Calculations on MgSi2 [R-3m] with PBEsol yield a calculated bandgap energy of 0.0 eV. With r²SCAN, we obtain for the (010) surface of SiO2 [Pna21] (17.8 Å film) an IP of 8.3 eV. Experimentally, SiO2 (amorphous) has an ionisation energy of 9.4 eV. With PBE, we obtain for the (001) surface of IrPt₄ intermetallic [I4/m] (5.9 Å film) an E_vac − EF of 5.6 eV. With PBEsol, we obtain for Sn₃GeSi₂N₈ [Pm] a unit-cell parameter a of 8.232 Å, a b-axis lattice constant of 3.176 Å and a unit-cell parameter c of 8.263 Å.